## Ca2Cu2Si [I4/mmm], (101) surface
r²SCAN results
surface energy: 0.96 J/m²

## CuTe [P3m1], (101̄0) surface plane
r2SCAN+rVV10 results
surface energy: 0.37 J/m²

## Ga₂FeS₄ [I4̄]
r2SCANh results
band gap by r2SCANh: 2.10 eV
excess of the least direct gap over the band gap by r2SCANh: 0.06 eV

## PtIrSi [F4̄3m]
r²SCAN results
magnetic moment: 0.00 μB per atom

## Cu₂NdSi₂ [I4/mmm], (102) surface plane
r²SCAN results
work function: 3.46 eV

## Mg2TaN3 [C2/c]
DD-r2SCANH with spin-orbit coupling results
excess of the least direct gap over the band gap by DD-r2SCANH: 0.56 eV

## Sn₄AuRh [P4/mmm]
r²SCAN results
magnetic moment: 0.00 μB per atom

## Bi₂Sn₄Cu₅ [P3̄m1]
r2SCAN+rVV10 results
density: 9.01 g/cm³
cohesive energy: 3.56 eV/atom
states at Fermi level: 0.40 per eV per atom

## Mo₂Ca₂SrBa₃O₁₂ [P4̄m2]
HSE06 results
magnetic moment: 0.00 μB per atom

## CaLi₂O₂ [P6₃/mmc]
r²SCAN results
density: 2.76 g/cm³
energy above competing phases: 80 meV/atom
cohesive energy: 4.57 eV/atom

## IrBiS [P2₁3], elements: metals
r2SCAN+rVV10 results
energy of the cheapest swap of two unlike atoms: 4.46 eV

## Mo₁₃PdS₂₆ [R3]
r2SCAN+rVV10 results
volume: 18.5 Å³ per atom

## Ti11SnO24 [P-31m]
r²SCAN results
volume: 10.4 Å³ per atom

## ZrScMgLi₃N₄ [Cm]
HSE06 results
theoretical band gap: 2.82 eV

## NaSiO₄H₃ [P3̄1c]
r2SCAN+rVV10 results
formation energy: -1.90 eV per atom

## Ru₂Sc₄BaSb [Cmcm], no spin
r2SCAN+rVV10 results
density: 5.60 g/cm³
cohesive energy: 5.14 eV/atom
states at Fermi level: 0.465 per eV per atom